Q: What does r2SCAN+rVV10 give for CsAsSeS₅ (space group Pmn2₁)?
A: The V/N is 29.4 Å3/atom.

Q: What does r2SCAN meta-GGA give for Na₂PdPtCuAg (space group Cm)?
A: The calculated bandgap energy is 0.00 eV.

Task: estimate the an optimally tuned hybrid with spin-orbit coupling result for Al4SeS3 (space group P63/mmc).
Answer: calculated bandgap energy 2.54 eV

Q: What does optB86b-vdW give for BaCaSi (space group P4/nmm)?
A: The net spin moment is 0.00 Bohr magnetons per atom.

Q: What does r2SCAN meta-GGA give for NaCaBiWO₆ (space group Pna2₁)?
A: The electron self-trapping energy is 0.99 eV, the electron polaron level depth (E_CBM − ε_pol) is 2.52 eV and the electron self-trapping energy at a metal or metalloid site is 0.99 eV.

Task: estimate the r2SCAN meta-GGA result for ScZr₂C₂O₂ (space group R3̄m).
Answer: formation enthalpy -1.84 eV/atom

Task: estimate the r2SCAN+rVV10 result for Li16Zn8Al16Se39 (space group P1).
Answer: V/N 22.9 Å3/atom

Task: estimate the DD-r2SCANH with spin-orbit coupling result for In₂B₃N₃Se₃ (space group P2).
Answer: calculated bandgap energy 3.38 eV

Task: estimate the r2SCAN meta-GGA result for MnCoAl₂ (space group I4/mmm).
Answer: mass per unit volume 5.56 g/cm3, energy relative to competing phases 80 meV atom⁻¹, atomization energy per atom 4.14 eV/atom and DOS at E_F 0.40 per eV per atom

Q: What does GGA-PBEsol give for LiGeB6 (space group Cmce)?
A: The G is 132 GPa and the E-modulus is 310 GPa.

Q: What does r2SCAN meta-GGA give for Li₈Ti₁₂B₃₂I (space group R3̄m)?
A: The V/N is 10.5 Å3/atom.

Q: What does r2SCAN+rVV10 give for Mg₂In₃ (space group Cmmm)?
A: The mass per unit volume is 5.64 g/cm3, the energy relative to competing phases is -3 meV atom⁻¹, the atomization energy per atom is 2.43 eV/atom and the DOS at E_F is 0.35 per eV per atom.